Computed values

B1-phase GaN with Li occupying 8.33% and Ta occupying 8.33% of cation sites, stress-free, one quasi-random Ga40Li4Ta4N48 cell; r²SCAN (remark: not checked against measurements); cell length a 4.249 Å
F-covered W(100) at a coverage of 30.0 F atoms/nm², starting from the clean surface, removal of one surface atom as WF4(g), 0.80 nm² cell; RPBE//r²SCAN+rVV10 (remark: not checked against measurements; a rebuilt layer, which a real surface needn't reach; an upper bound; r2SCAN+rVV10's magnetism here may be an artefact); energy of removal at the most favourable site found, using surface ligands where any are needed 2.16 eV
amorphous Ga-Zn oxide (Ga:Zn = 1:2), O atom (bonded to 1 Ga and 2 Zn; 3.78 Å from the defect) at interstitial H (charge -1; as a hydroxyl; nearest metals Zn at 2.5 Å, Ga at 2.5 Å, Zn at 2.6 Å, Zn at 2.7 Å and Zn at 3.0 Å); LAK on r²SCAN geometries (remark: such values missed their lab check; a learned potential made the glass; metals trap two of the electrons, and in HSE06 such forms are almost never as stable as charge +1; includes a lasting rearrangement of the glass); C_Q(¹⁷O) 3.57 MHz
La segregant at the coincidence interface between Cu(111) and β-Si3N4(0001), substituting on the most open Cu site, one solute atom per 0.50 nm², matched at 9:1 surface cells, rotated by 0°, Si3N4 strained by -0.3% and -0.3%; r²SCAN (remark: not checked against measurements; an idealized interface, with no sites tried inside the Si3N4; the solute relaxes over 1 Å off that site); energy of the segregated solute minus that of the solute on a substitutional site in bulk Cu -2.84 eV
reactant complex of the gas-phase oxidative addition Rh(acac) + Cl2 → Rh(acac)Cl2, triplet; acac: acetylacetonate; ωB97M-V//ωB97X-D3(BJ) (remark: not checked against measurements; a ground state's spin is unsure); H(298 K) − ΣH(free reactants, 298 K) -58.0 kJ mol⁻¹
N1 Ti1 (space group Fm-3m), vacancy-mediated antimony diffusion, on N's site, paired with a vacancy of N; r²SCAN (remark: this method missed its lab check); activation energy of diffusion at a fixed vacancy concentration 2.86 eV
clean Ge(001)-2×1, reaction SnH4(g) → SnH3* + H* (dissociative adsorption; SnH3 goes to the Sn atom and H to the Ge atom) at the two atoms of one dimer (bare Ge and bare Sn), 2.56 nm² cell; rev-vdW-DF2//r²SCAN+rVV10 (remark: not checked against measurements); pre-reaction adsorption energy, negative when bound -0.44 eV; energy change from the separated reactants to the product, at the best site located -1.32 eV
α-cristobalite SiO2(101) with 4.9 single silanols per nm², reaction O-Cu(acac)* + H2 → O-CuH* + Hacac (co-reactant's ligand exchange; following O-H* + Cu(acac)2 → O-Cu(acac)* + Hacac; the grafted Cu is bonded to one O of the surface), 1.63 nm² cell; HSE06-D3(BJ)//r²SCAN+rVV10 (remark: r2SCAN+rVV10 missed its lab check on barriers); activation barrier relative to the adsorbed state 1.12 eV; TS energy vs. separated reactants 1.06 eV; Ea,rev (from adsorbed products) 0.68 eV; effective energy barrier including the desorption step (largest climb from any state to any later state) 1.53 eV
protonolysis reaction Sn(CH3)4(g) + CH3OH(g) → Sn(CH3O)(CH3)3(g) + CH4(g); transition-state theory with Eckart tunneling on PBE0-D3(BJ)//ωB97X-D3(BJ) (remark: the same calculation in ωB97M-V missed its lab check on rates); log10(k∞/cm³ molecule⁻¹ s⁻¹) at 100 °C -31.2; log10(k∞/cm³ molecule⁻¹ s⁻¹) at 200 °C -27.5; log10(k∞/cm³ molecule⁻¹ s⁻¹) at 300 °C -25.1; log10(k∞/cm³ molecule⁻¹ s⁻¹) at 400 °C -23.3
gas-phase ligand-exchange intermediate (reactants WO(CH3)2F2 + Al(CH3)3, products WO(CH3)3F + Al(CH3)2F), singlet, with both the old and the new bonds; ωB97X-V; Hirshfeld charge of the first reactant fragment -0.06 e
Cu (space group Fm-3m), point defect Br_i, another low site, Br next to 7 Cu, 1.57 Å from the nearest ideal Cu site; PBEsol on rescaled r²SCAN geometries (remark: not checked against measurements; the small cell strains the interstitial, raising its energy); relative energy above the r2SCAN lowest-energy site, where Br has 6 Cu nearest neighbors and host Cu atoms are relaxed off their lattice sites, no ZPE 0.06 eV
otherwise clean Si(001)-2×1, strained by −1.5% in its plane, reaction SiH2Cl* → SiHCl* + H* (decomposition of an adsorbed fragment; the group's H moves to a surface Si atom that is three or more bonds from its site, and its Si atom bonds to a surface Si atom that is two bonds from its site) at the two atoms of one dimer (Si-SiH2Cl and Si-Cl), 2.29 nm² cell; transition-state theory on rev-vdW-DF2//r²SCAN+rVV10 (remark: r2SCAN+rVV10 missed its lab check on barriers; a bare dimer is flat rather than buckled in some state; a spin crossing wasn't calculated; the reference surface relaxed to a lower form); log10 of the rate coefficient for crossing the barrier, in s⁻¹, at 400 °C 5.2; log10 of the rate coefficient for crossing the barrier, in s⁻¹, at 600 °C 6.9; log10 of the rate coefficient for crossing the barrier, in s⁻¹, at 800 °C 8.0; log10 of the rate coefficient for crossing the barrier, in s⁻¹, at 1000 °C 8.8
reaction N2O* → NO* + N* on Mo(110) with 1.1 toluene per nm² preadsorbed, 1.75 nm² cell; RPBE//rev-vdW-DF2 (remark: an adsorbed state may be short-lived; it may split as it lands); intrinsic activation energy of the surface step, from the adsorbed reactant 0.01 eV
wurtzite AlN, Ge_Al-B_Al associate, charge -1, Cs symmetry, local vibrational mode: the only one, mainly a stretch of N-B; PBEsol at r²SCAN's lattice; harmonic vibrational wavenumber 1307 cm^-1
rutile TiO2 (space group P4_2/mnm), point defect Tc_Ti, net spin 2 μB at charge -1 and 3 μB at charge -2; HSE06 (remark: depends on the cell's size; the host also self-traps holes; such energies were too low in their lab check); Eem for hole capture at q = -2 (vertical, if radiative) 2.16 eV
Ni(CH3CH(CH3)NC(CH3)NC(CH3)CH3) adsorbed on Al-terminated Ni2Al3(10-11); rev-vdW-DF2; d(Ni_ads–Al_surf), shortest 2.33 Å; d(C_ads–Al_surf), shortest 2.09 Å; d(N_ads–Al_surf), shortest 1.96 Å; d_max(C-C) within the adsorbate 1.53 Å; longest intra-adsorbate C-N bond length 1.50 Å; r(Ni–N) within the adsorbate 1.90 Å
amorphous In-Ga-Zn-O (In:Ga:Zn = 2:1:1), Ga atom (bonded to 4 O; 3.85 Å from the defect) at an O vacancy with one H 3.7 Å away (charge -1; as H on metal; the missing O was bonded to 1 In, 1 Ga and 1 Zn; the metals nearest to the vacant site are In at 2.2 Å, In at 2.6 Å, Ga at 3.3 Å, Zn at 3.6 Å and Ga at 3.8 Å); r²SCAN (remark: such values missed their lab check; a learned potential made the glass; it may ionize in a larger cell; metals trap two of the electrons, and in HSE06 such forms are almost never as stable as charge +1; includes a lasting rearrangement of the glass); nuclear quadrupole coupling constant C_Q of ⁷¹Ga 10.1 MHz; quadrupole asymmetry parameter η 0.52
SiH2Cl2* → SiH2Cl* + Cl* step on a CoSi(100) slab with Co/Si termination and 3.2 Me-amd per nm² already adsorbed, 1.56 nm² cell, Me-amd: N,N'-dimethylacetamidinate; optB88-vdW//rev-vdW-DF2 (remark: the same calculation in rev-vdW-DF2 missed its lab check on clean surfaces' barriers; it may split as it lands; the layer has a lower arrangement that the search missed); intrinsic activation energy of the surface step, from the adsorbed reactant 0.47 eV
the gas-phase protolysis TiH(CH3)Cp2 + H2 → TiH2Cp2 + CH4; ωB97X-D3(BJ); ΔS of reaction at 1 bar and 298 K 13.7 J/(mol K); ZPE contribution to the enthalpy of reaction 13.3 kJ mol⁻¹
Ni3Si (space group Pm-3m), Bi migration by the vacancy mechanism, starting from Bi on Ni's site and a vacancy of Ni, whose lowest pair has Bi moved to Si's site, rich limits set by the pure elements or spontaneous vacancies, ignoring other compounds; RPBE on r²SCAN geometries (remark: the same calculation in r2SCAN missed its lab check; an upper bound; diffusion in real samples may be far faster); activation energy of diffusion with equilibrium vacancies, Ni-rich 1.90 eV; activation energy of diffusion with equilibrium vacancies, Si-rich 1.33 eV
bond scission step AlI3* → AlI2* + I* on the Al/Rh-terminated (110) facet of RhAl at an initial coverage of 5.9 Cl* per nm², 1.01 nm² cell; harmonic transition-state theory on optB88-vdW//rev-vdW-DF2 (remark: the same calculation in rev-vdW-DF2 missed its lab check on clean surfaces' barriers; an adsorbate has partly split; a ligand has nearly left the adsorbed molecule; the saddle has no imaginary mode on a rigid slab; may be too fast, as any rise to the separated fragments isn't counted); log₁₀ of the forward rate constant kf (s⁻¹) at 200 °C 8.8; log₁₀ of the forward rate constant kf (s⁻¹) at 300 °C 9.5; log₁₀ of the forward rate constant kf (s⁻¹) at 400 °C 9.9
beta-Ga2O3 (space group C2/m), Fe on Ga's site next to Mg on Ga's site, charge 0, spin 2, on the Ga site with 6 O at a mean 2.00 Å and the Ga site with 6 O at a mean 2.00 Å, about C1 symmetry, nucleus: O with 1 Fe at 1.79 Å, 1 Ga at 1.88 Å and 1 Mg at 2.13 Å, 1.79 Å from the atom with the most spin; PBEsol on HSE06 geometries; ¹⁷O Fermi contact term -6.30 MHz; ¹⁷O anisotropic hfi parameter (A∥ − a)/2 4.84 MHz; CQ(¹⁷O) -5.04 MHz; spin-up minus spin-down electron count in the atom's Voronoi cell 0.184 electrons
monoclinic ZrO2, Ga_Zr-Cl_O associate, charge -2, on the O site with 3 Zr at 2.05 to 2.16 Å, atom: Cl with 1 Ga at 2.54 Å, 4 Zr at 2.56 to 3.11 Å and 9 O at 2.75 to 3.10 Å, part of the defect; PBEsol ΔSCF on r²SCAN geometries (remark: such values missed their lab check, which had only other elements); Cl 2p core-level shift with respect to Cl_O in the +1 charge state -1.20 eV
β-Si3N4, V_N-Al_Si associate, on the N site with 3 Si neighbours at a mean 1.74 Å, net spin 1 μB at charge -1 and 0 μB at charge -2; r²SCAN (remark: the pair isn't bound at some charges; such values missed their lab check); E_rel (q = -1, from the q = -2 geometry) 0.86 eV; electron–phonon coupling strength (Huang–Rhys factor) in charge state -1, from the geometry of charge state -2 15; accepting-mode phonon energy ħΩ for charge state -1, along the -1/-2 configuration coordinate 49 meV; E_rel (q = -2, from the q = -1 geometry) 0.89 eV; electron–phonon coupling strength (Huang–Rhys factor) in charge state -2, from the geometry of charge state -1 14; accepting-mode phonon energy ħΩ for charge state -2, along the -1/-2 configuration coordinate 53 meV